Simulation summary

Crystal	Symmetry	Case	Theory	Remark	Result
triclinic TiCrIn₂F₈(11̄1) slab	P1̄	outermost layer a half-occupied layer of In₂F₂, subsurface F, F, F, CrTi, F, F, F and In₂F₂	r²SCAN+U+rVV10	-	filled surface-state level above Ev 0.15 eV; depth of empty surface states below the conduction band minimum 0.82 eV; mean of the two principal surface stresses (tension positive) 0.3 N/m
rhombohedral MoGd₆O₁₂(213̄4) slab	R3̄	outermost layer GdO₂, subsurface Gd₄MoO₈	DFT (r2SCAN)	-	filled surface-state level above Ev 0.83 eV; mean of the two principal surface stresses (tension positive) 0.2 N/m
triclinic Hf₇CeO₁₆(113̄) slab	P1̄	outermost layer 4 O, subsurface 4 O and 3 O	DFT (r2SCAN)	-	filled surface-state level above Ev 0.36 eV; mean of the two principal surface stresses (tension positive) 3.5 N/m
trigonal ScLaTeO₆(101̄2) slab	P3̄1c	outermost layer O, subsurface 2 O	DFT (r2SCAN)	-	filled surface-state level above Ev 0.49 eV; depth of empty surface states below the conduction band minimum 0.79 eV; mean of the two principal surface stresses (tension positive) 1.0 N/m
Pr2Ti2O5S2	I4/mmm	(107) surface, ending in S over PrO, Ti, S, O, O, O, PrO and Ti	DFT (r2SCAN)	4f levels left out	filled surface-state level above Ev 0.31 eV; mean of the two principal surface stresses (tension positive) 0.2 N/m
orthorhombic GaGd₃O₆(010) slab	Cmc2₁	outermost layer 2 O, subsurface O	DFT (r2SCAN)	-	filled surface-state level above Ev 0.58 eV; depth of empty surface states below the conduction band minimum 0.62 eV; mean of the two principal surface stresses (tension positive) 1.2 N/m
O3-type potassium chromite(101̄1) slab	-	outermost layer a half-occupied layer of K, subsurface O	r²SCAN+U	The ionisation energy lies outside the usual range, so it may be wrong	filled surface-state level above Ev 0.23 eV; mean of the two principal surface stresses (tension positive) 0.8 N/m
LiSr2Al(CN2)4	C2/c	(001) surface, ending in half a plane of N over C	DFT (r2SCAN)	-	filled surface-state level above Ev 0.19 eV; mean of the two principal surface stresses (tension positive) 0.8 N/m
monoclinic Au₂MgF₈(011) slab	P2₁/c	outermost layer F, subsurface F, Au, F and F	DFT (r2SCAN)	-	filled surface-state level above Ev 1.32 eV; mean of the two principal surface stresses (tension positive) 0.1 N/m
Rh2O3(III)-type indium sesquioxide(001) slab	-	outermost layer O, subsurface In and O	DFT (r2SCAN)	-	filled surface-state level above Ev 0.38 eV; mean of the two principal surface stresses (tension positive) 0.5 N/m
triclinic NbCuO₃F(001) slab	P1̄	outermost layer O, subsurface O and Cu	DFT (r2SCAN)	-	filled surface-state level above Ev 0.39 eV; depth of empty surface states below the conduction band minimum 0.61 eV; mean of the two principal surface stresses (tension positive) 1.4 N/m
orthorhombic CdLiCsP₂O₇(110) slab	Pmc2₁	outermost layer 2 Cs, subsurface O	DFT (r2SCAN)	-	filled surface-state level above Ev 0.37 eV; depth of empty surface states below the conduction band minimum 0.27 eV; mean of the two principal surface stresses (tension positive) -0.1 N/m
YVO4	I41/amd	(101) surface, ending in Y over 2 O	DFT (r2SCAN)	-	filled surface-state level above Ev 0.22 eV; mean of the two principal surface stresses (tension positive) 0.0 N/m
orthorhombic Sc₂MnTeO₈(021) slab	Cmmm	outermost layer a half-occupied layer of TeO₂, subsurface O	r²SCAN+U	-	filled surface-state level above Ev 0.29 eV; depth of empty surface states below the conduction band minimum 0.23 eV; mean of the two principal surface stresses (tension positive) -0.6 N/m
M-type gadolinium orthotantalate(110) slab	C2/c	outermost layer GdO, subsurface O	DFT (r2SCAN)	-	filled surface-state level above Ev 0.13 eV; depth of empty surface states below the conduction band minimum 0.29 eV; mean of the two principal surface stresses (tension positive) 1.7 N/m
Ba2MgTeO6	Fm-3m	(100) surface, ending in half a plane of Ba over O	DFT (r2SCAN)	-	filled surface-state level above Ev 0.33 eV; mean of the two principal surface stresses (tension positive) 2.5 N/m